First-principles data

crystal; space group; case; measured; method; remark; result
WC; P4/nmm; -; WC (P-6m2): formation enthalpy = -38 kJ/mol, or -0.197 eV/atom (298 K); RPA@r²SCAN; -; formation energy 0.2 eV per atom
NdHgPO; R-3m; -; -; MACE-MPA-0 (machine-learned potential); -; "elastic constant C44 18.99 GPa; Poisson's ratio (Hill average) 0.357; longitudinal speed of sound in a polycrystal 3.742 km/s; transverse speed of sound in a polycrystal 1.767 km/s; elastic Debye temperature 216.7 K"
CaNi2Al; P4/mmm; -; -; PBEsol; -; volume 15 Å³ per atom
MoFeGa; I4mm; -; -; PBEsol; doubtful; volume 13 Å³ per atom
WFeB2; Pnma; -1% uniaxial strain along [001]; -; PBEsol; -; "density of states within about 0.4 eV of the Fermi level 0.453 states/eV per atom; energy relative to the unstrained cell 0.953 meV/atom; uniaxial stress, positive in tension -3.529 GPa"
CrPt; P4/mmm; uniaxial strain ε = -1% along [001]; -; mBEEF; -; net magnetic moment 0.0 μB per atom
TaNbZn6; P4/mmm; -; -; r2SCAN; -; formation energy -0.1 eV per atom
BaSrNH; P63mc; -; -; DD-r²SCANH; -; calculated band gap 2.7 eV
Hg4ZnSe2Te3; R3m; -; -; Stillinger-Weber (force field); -; "elastic constant C44 15.76 GPa; Poisson's ratio (Hill average) 0.345; longitudinal speed of sound in a polycrystal 3.003 km/s; transverse speed of sound in a polycrystal 1.460 km/s; elastic Debye temperature 157.0 K"
BaAuP; I-4m2; -; -; PET-OMat-S (machine-learned potential); -; "elastic constant C44 21.62 GPa; Poisson's ratio (Hill average) 0.289; longitudinal speed of sound in a polycrystal 3.339 km/s; transverse speed of sound in a polycrystal 1.818 km/s; elastic Debye temperature 202.4 K"
BaMgCu; P4/nmm; +2% biaxial strain in the (001) plane; -; PBEsol; doubtful; energy relative to the unstrained cell 1.195 meV/atom
Ir3Al; I4/mcm; under an applied pressure of 15 GPa; -; r2SCAN; -; density of states within about 0.2 eV of the Fermi level 0.642 states/eV per atom
anti-CdI2-type Ti2O; P-3m1; applied [0001]–[1-100] shear of +2.25%; -; revTPSS; -; "density of states within about 0.2 eV of the Fermi level 0.351 states/eV per atom; mean Fermi velocity 3.972 10⁵ m/s"
Ta3Ir3Ge2Si; P-62m; -; -; WC; doubtful: the average over energy may be far from the value at the Fermi level itself, and can even change the other way; density of states within about 0.2 eV of the Fermi level 0.856 states/eV per atom
Sc8Au6InSn; C2/m; -; -; PET-OMAD-S (machine-learned potential); -; formation energy -0.8 eV per atom
CaPt3B; P4mm; -; -; HSE06; -; formation energy -0.8 eV per atom